Computed values

At the GGA-PBEsol level, a (001) slab of Mn₅Co₆Si [Immm, orthorhombic] (film 11.9 angstroms in thickness) shows a surface energy of 2.92 J/m².

At the SOGGA level, a (112̄0) slab of InGa₃AsSb₃ [R3m, rhombohedral] (film 10.8 angstroms in thickness) shows an E_vac − E_CBM of 4.10 eV.

At the HSE level, the neutral Sb vacancy (site 2 of 2) in AgAu₂InSb₂ [P4̄m2, tetragonal] (24-site supercell) shows a density of electronic states g(E) within roughly 0.4 eV on either side of the Fermi level of 0.308 states/eV per atom.

According to GGA-PBEsol, Ag₃GeS₄ [Pmn2₁, orthorhombic] has a density of electronic states g(E) within roughly 0.4 eV on either side of the Fermi level of 0.558 states/eV per atom.